DFT results

compound  symmetry  case  theory  remark  result
4H-SiC  P63mc  S on C's site next to a vacancy of Si, 4H polytype, charge -1, spin 1/2, on the hexagonal site of C and the quasi-cubic site of Si, about C1 symmetry, nucleus: C with 4 Si at 1.88 to 1.90 Å, 2.9 Å from the atom with the most spin  r2SCAN on HSE06 geometries  in a test radical the isotropic part was over 25% off the all-electron value  A_iso(¹³C) 20.9 MHz; dipolar part of the ¹³C hyperfine interaction, (A∥ − A_iso)/2 4.50 MHz
C  Fd-3m  Mg on C's site next to O on C's site, charge +1, spin 3/2, about Cs symmetry, nucleus: C with 4 C at 1.52 to 1.55 Å, 5.38 Å from the atom with the most spin, mean of 2 alike  DD-PBE0 on HSE06 geometries  the ground state is unsure  A_iso(¹³C) 9.04 MHz; dipolar part of the ¹³C hyperfine interaction, (A∥ − A_iso)/2 1.76 MHz; Voronoi atomic spin population ρ 0.038 electrons